Computed values

rhombohedral Al4SiCN4 (11-20) surface (#160) by r2SCAN meta-GGA => specific surface energy 2.57 J/m2
Hf2V2O9 (Cmce) by r2SCAN meta-GGA => incompressibility 138 GPa
monoclinic Zr7C6 (#12) by r2SCAN meta-GGA => net magnetic moment μ 0.00 μ_B/atom
monoclinic InCsS2 (#15) by r2SCAN+rVV10 => net magnetic moment μ 0.00 μ_B/atom
cubic Ir2TaLi (111) surface (#225) by r2SCAN meta-GGA => specific surface energy 2.88 J/m2
rhombohedral Ti2Lu2O5Se2 (#160) by r2SCAN meta-GGA => elongation of the equilibrium morphology 1, Wulff shape flatness 10.91, largest {hkl} Wulff area fraction 86 %
BiRu2O6 (P-31m), neutral O vacancy by r2SCAN meta-GGA => ΔM_tot per vacancy 0.00 μ_B
tetragonal GaW17P2 (001) surface (#123) by r2SCAN meta-GGA => specific surface energy 0.14 J/m2
orthorhombic NiTi (#62) by r2SCAN meta-GGA => net magnetic moment μ 0.00 μ_B/atom
rhombohedral Rh4PbO8 (#166) by r2SCAN meta-GGA => incompressibility 91 GPa
monoclinic Ag23S8Br8Cl (110) surface (#6) by r2SCAN meta-GGA => specific surface energy 0.15 J/m2
ScNi3 (Pmc21), (001) surface by r2SCAN meta-GGA => specific surface energy 2.07 J/m2
tetragonal ZnF2 (110) surface by r2SCAN+rVV10 => ionisation energy I at the semilocal level 8.95 eV, electron affinity at the semilocal level 4.73 eV
Nb2O5 (Pmmn), (211) surface by r2SCAN+rVV10 => specific surface energy 0.98 J/m2
Sc3As2Se (Immm) by r2SCAN meta-GGA => net magnetic moment μ 0.00 μ_B/atom
triclinic Sn7Mg6O20 (#2) by r2SCAN meta-GGA => incompressibility 151 GPa
monoclinic Zr4LuLa2S10 (#12) by r2SCAN meta-GGA => net magnetic moment μ 0.00 μ_B/atom
Sr8InSn7O24 (P-1), (101) surface by r2SCAN meta-GGA => specific surface energy 1.34 J/m2
trigonal Ta2MgSrBa2O9 (#156) by r2SCAN meta-GGA => net magnetic moment μ 0.00 μ_B/atom
HfZrNi6 (P63/mmc) by derived from r2SCAN, and from the RPA on the lowest face (on RPBE's orbitals, with r2SCAN's relaxation) => Rice–Thomson ratio μb/γ (b = atomic spacing, γ = RPA surface energy) 9.0
monoclinic SnHgAg2Te3S (#8) by r2SCAN+rVV10 => mass per unit volume 6.42 g/cm³, energy relative to competing phases 44 meV per atom, atomization energy per atom 2.79 eV atom⁻¹
monoclinic TiLuO3 (010) surface (#9) by r2SCAN meta-GGA (remark: on (010), with the saddle 0.30 eV below the gas) => Ea(NH3(g) dissociative adsorption, r2SCAN) 0.00 eV
monoclinic Ge3F8 (#14) by derived from HSE06, and from the study of self-trapping (r2SCAN+rVV10, with the carrier's self-interaction removed), with any spin-orbit correction => theoretical Eg (incl. any SOC shift) − STH level depth 2.38 eV
rhombohedral MgGa3Ru4B8O24 (#148), neutral vacancy on the oxygen sublattice by r2SCAN meta-GGA => ΔM_tot per vacancy -2 μ_B